3C-SiC (F-43m), Cr on Si's site, 3C polytype, charge +1, spin 1/2, about D2d symmetry
functional: DD-PBE0 on HSE06 geometries
total carbon spin population: -0.24 electrons
total chromium spin population: 1.18 electrons
total silicon spin population: 0.06 electrons